## MgAuZn2 [I4/mmm, No. 139], point defect Al_Zn, sublattice concentration 1/16
DFT (PBEsol) results
energy of substitution: 0.28 eV

## NbRhCo2 [P4/mmm], Fe substituting for Rh, 1 in 8
DFT (r2SCAN) results
energy of substitution: -0.30 eV

## Pd3In [Pm-3m, No. 221], point defect Cr_In, sublattice concentration 1/8
PET-OMat-S (machine-learned potential) results
energy of substitution: 1.68 eV

## MgZn6S3Te4 [Cm, No. 8], point defect P_Te (site 3 of 4), sublattice concentration 1/12
hybrid DFT (HSE06) results
remark: doubtful: it includes the strain energy of another functional's geometry
energy of substitution: 1.64 eV